Computed values

## wurtzite GaN, V_N–V_Ga center, charge +2, spin 1, about Cs symmetry, nucleus: Ga with 4 N at 1.92 to 1.95 Å, 1.92 Å from the atom with the most spin, mean of 2 alike
r2SCAN on HSE06 geometries results
C_Q(⁶⁹Ga): -10.8 MHz
Voronoi atomic spin population ρ: -0.006 electrons

## beta-Ga2O3, N_i center, charge +1, spin 1, about Cs symmetry, nucleus: Ga with 4 O at 1.79 to 2.01 Å, 2.69 Å from the atom with the most spin
PBEsol on HSE06 geometries results
C_Q(⁶⁹Ga): 69.7 MHz
Voronoi atomic spin population ρ: 0.022 electrons